Simulation summary

Formula, Symmetry, Functional, Result
rhombohedral GaSc₂Te, R-3m, r2SCAN+rVV10, volume 23.0 Å³/atom
(1 1 0)-oriented monoclinic Ba₂O₇Si₂Zn surface, C2/c, r2SCAN meta-GGA, surface energy σ 0.76 J/m2
tetragonal AgAl₃P₂Te₂, P-4m2, r2SCAN+rVV10, volume 24.9 Å³/atom
Sr23Hf4SnO32, Cmmm, HSE06 hybrid DFT, calculated E_gap 3.51 eV